## methylated amorphous SiO₂ as a model for SiOCH, with 2.8 Si–CH₃ nm⁻² and 1.4 OH nm⁻², reaction [C2H3O2]* + Ru(EtCp)2 → EtCp* + [C2H3O2]Ru(EtCp) (Ru(EtCp)2 = bis(ethylcyclopentadienyl)ruthenium) at a full inhibitor layer of acetic acid (bound by AcOH + OH* → C2H3O2* + H2O; 0.7 per nm²), 10 Pa gas pressure, 1.45 nm² cell
transition-state theory on HSE06-D3(BJ)//r²SCAN+rVV10 results
remark: not checked against measurements; a higher saddle may lie on the way; from a constrained structure, not a true saddle; one patch of a glass that a learned potential made; the slab may have a lower form; with estimated vibrations
log10 of the rate constant from the adsorbed state in s⁻¹ at 250 °C: -18.0

## a-HfO₂ with an OH site density of 6.7 sites/nm², reaction [C6H13S]* + Hf(NMe2)4 → NMe2* + [C6H13S]Hf(NMe2)3 (Hf(NMe2)4 = tetrakis(dimethylamido)hafnium) at a full inhibitor layer of hexanethiol (bound by HexSH + OH* → C6H13S* + H2O; 4.2 per nm²), 10 Pa gas pressure, 1.19 nm² cell
transition-state theory on optB88-vdW//r²SCAN+rVV10 results
remark: not checked against measurements; from a constrained structure, not a true saddle; one patch of a glass that a learned potential made; the constraint may raise the top; the products lie above the transition state; with estimated vibrations
log10 of the rate constant from the adsorbed state in s⁻¹ at 250 °C: -12.9